Simulation summary

r²SCAN+rVV10 with HSE06 band edges gives a film of C49 ZrSi$_{2}$(010) on eulytite-type Bi$_{4}$Ge$_{3}$O$_{12}$(100) (remark: this method failed a lab check: a barrier's change between two metals on one substrate) a Schottky barrier height for electrons of 1.61 eV.
r²SCAN+rVV10 shifted to the HSE06 gap gives Cs4Ce3YS8 (R-3m) a long-wavelength refractive index of 2.01, a high-frequency dielectric constant ε$_{∞}$ of 4.05, a refractive index at a wavelength of 589 nm of 2.07, a long-wavelength birefringence of 0.061, a birefringence at 589 nm of 0.072 and a reciprocal dispersive power of 23.
r²SCAN+rVV10 predicts that cubic TaN(100)/tetragonal NbP(001) (remark: the work of separation and contact potential missed their lab checks) has a separation work of 1.80 J/m² and a work function of the film minus that of the substrate of -0.72 eV.
r²SCAN gives La4GeSi3 (Cm) a plasma energy of 2.41 eV, a √⟨v_F²⟩ of 3.03 ×10⁵ m/s, a bulk resistivity × electron mean free path of 27.3 ×10⁻¹⁶ Ω m², an ω$_{p}$,min of 2.23 eV, a largest principal value of ω$_{p}$ of 2.69 eV and a ρλ product along the best axis of 23.3 ×10⁻¹⁶ Ω m².
r²SCAN + spin-orbit coupling gives Hf5Co4Ru (P4/mmm) an anisotropy constant K of -0.078 MJ/m³ and a MAE of -0.020 meV per magnetic atom.
r²SCAN with HSE06 band edges predicts that a substitutional molybdenum impurity at the vanadium site in V$_{3}$AlO$_{9}$ (C2/c) (Wyckoff site 8f, x = 0.12, y = 0.1, z = 0.18, optimal growth conditions for forming this defect) has a defect formation energy of the +1 charge state for E$_{F}$ at the valence band edge of -2.07 eV and a defect formation energy of the 0 charge state for E$_{F}$ at the valence band edge of 1.00 eV.
r²SCAN with HSE06 band edges gives a substitutional boron impurity in open-framework silicon (Si24) (Wyckoff site 8f, x = 0, y = 0.03, z = 0.09, optimal growth conditions for forming this defect) a formation energy (E$_{F}$ = E$_{g}$/2) of 0.86 eV.
r²SCAN gives Zn$_{2}$AgCa$_{8}$ (C2/m) a shortest Ca–Zn bond length of 3.05 Å and a shortest Ca–Ag bond length of 3.22 Å.
r²SCAN predicts that Ir-193 Mossbauer data on In$_{3}$Pt$_{2}$IrMg$_{3}$ (P-62m) has a quadrupolar splitting for Ir of 3.12 mm/s, a principal EFG component V$_{zz}$ at the Ir site of 20.2 ×10²¹ V/m² and a (V$_{xx}$ − V$_{yy}$)/V$_{zz}$ at the Ir site of 0.00.
r²SCAN + spin-orbit coupling predicts that Mn2Au6Ga (P42/mnm) has an orbital magnetic moment of manganese with spins along c of -0.004 μB and a Mn orbital moment for magnetization along the a axis of -0.007 μB.
r²SCAN with HSE06 band edges gives a substitutional lanthanum impurity at the barium site in BaGeO$_{3}$ (barium germanate) (P2$_{1}$2$_{1}$2$_{1}$) (in the growth regime where the defect forms most readily) a defect formation energy of the +1 charge state for E$_{F}$ at the valence band edge of -2.81 eV and a defect formation energy of the -1 charge state for E$_{F}$ at the valence band edge of 6.18 eV.
r²SCAN predicts that AuPtBa$_{2}$ (P2$_{1}$/m) has a principal EFG component V$_{zz}$ at the Pt site of 10.4 ×10²¹ V/m², a (V$_{xx}$ − V$_{yy}$)/V$_{zz}$ at the Pt site of 0.07, a principal EFG component V$_{zz}$ at the Au site of 17.4 ×10²¹ V/m², a (V$_{xx}$ − V$_{yy}$)/V$_{zz}$ at the Au site of 0.33, a magnitude of C$_{Q}$(Au) of 230 MHz and a max. NQR freq. (Au) of 117 MHz.
r²SCAN + spin-orbit coupling gives hole-type charge carriers in laurionite-type lead hydroxyiodide a thermoelectric power (TEP) at room temperature with doping of 1e+18 per cubic centimetre of 609 uV/K, a thermoelectric power (TEP) at room temperature with doping of 1e+19 per cubic centimetre of 412 uV/K, a thermoelectric power (TEP) at room temperature with doping of 1e+20 per cubic centimetre of 224 uV/K and a thermoelectric power (TEP) at room temperature with doping of 1e+21 per cubic centimetre of 91 uV/K.
When Ti5Si3 (P63/mcm) is measured, the formation enthalpy is -138.4 kcal/mol (298 K). r²SCANh gives Ti$_{5}$Si$_{3}$ (pentatitanium trisilicide) (P6$_{3}$/mcm) a ΔE$_{f}$ of -0.82 eV/atom.
MS2 predicts that spinel tin nitride has a ΔE$_{f}$ of 0.13 eV/atom.
r²SCAN with HSE06 band edges gives the calcium self-interstitial in CaZrS$_{3}$O$_{12}$ (R3c) (remark: further charges may be stable) a N$_{unpaired}$ (q = 0) of 2.